compound; system; functional; min. d(N–Re), adsorbate N to surface Re [Å]
atomic N adsorbed on bare Re(0001); coverage 0.95 per nm²; rev-vdW-DF2; 1.96